DFT results

- AgHfTeO6 (space group No. 15): r²SCAN elastic stiffness C46 0.7 GPa
- Ba3WN4 (space group No. 61): r²SCAN elastic stiffness C11 88.1 GPa, elastic stiffness C12 20.9 GPa, elastic stiffness C13 40.2 GPa, elastic stiffness C22 68.3 GPa, elastic stiffness C23 36.8 GPa, elastic stiffness C33 106 GPa
- Sc3CoRu2Ga3 (space group No. 189): r²SCAN elastic stiffness C11 187 GPa, elastic stiffness C12 124 GPa, elastic stiffness C13 104 GPa, elastic stiffness C33 154 GPa, elastic stiffness C44 56.8 GPa
- Ba3GaAlGe2 (space group Imm2): r²SCAN elastic stiffness C44 21.6 GPa, elastic stiffness C55 13.8 GPa, elastic stiffness C66 33.4 GPa
- MnTiVS4 (space group Cm): r²SCAN elastic stiffness C46 5.7 GPa
- IrNb3S8 (space group No. 15): r2SCAN+rVV10 elastic stiffness C44 12.9 GPa, elastic stiffness C55 15.6 GPa, elastic stiffness C66 60.9 GPa, elastic stiffness C15 -7.1 GPa, elastic stiffness C25 5.3 GPa, elastic stiffness C35 0.0 GPa
- Fe4Co8AlSi3 (space group No. 166): r²SCAN elastic stiffness C11 415 GPa, elastic stiffness C12 145 GPa, elastic stiffness C13 118 GPa, elastic stiffness C33 445 GPa, elastic stiffness C44 109 GPa, elastic stiffness C14 36.2 GPa
- Ca2Ru7O18 (space group No. 2): r²SCAN elastic stiffness C45 3.1 GPa, elastic stiffness C46 -1.7 GPa, elastic stiffness C56 17.4 GPa
- C8H10N2OS (space group No. 2): r2SCAN+rVV10 elastic stiffness C45 -2.0 GPa, elastic stiffness C46 3.7 GPa, elastic stiffness C56 -3.1 GPa
- Bi2SeS2 (space group No. 166): r2SCAN+rVV10 elastic stiffness C11 90.3 GPa, elastic stiffness C12 28.2 GPa, elastic stiffness C13 19.3 GPa, elastic stiffness C33 35.4 GPa, elastic stiffness C44 18.0 GPa, elastic stiffness C14 -9.4 GPa
- TiNbB4 (space group P6/mmm): r²SCAN elastic stiffness C11 656 GPa, elastic stiffness C12 89.6 GPa, elastic stiffness C13 142 GPa, elastic stiffness C33 462 GPa, elastic stiffness C44 256 GPa
- PtCuZn6 (space group No. 166): r²SCAN (remark: elastically unstable) elastic stiffness C11 210 GPa, elastic stiffness C12 104 GPa, elastic stiffness C13 75.5 GPa, elastic stiffness C33 246 GPa, elastic stiffness C44 23.8 GPa, elastic stiffness C14 -40.6 GPa